Crystal & Space group & Theory & Magnetisation [T] & Spin polarisation at Fermi level [%] \\
\hline
Rb$_2$Cr$_2$TiTe$_6$ & No. 12 & r2SCAN+rVV10 & 0.20 & 93 \\
La3MnBi5 & P63/mcm & r2SCAN+rVV10 & 0.17 & 28 \\